First-principles data

Crystal	Symmetry	Theory	Electron effective mass [m_e]
HfZrTiS6	P312, no. 149	optB88-vdW	0.64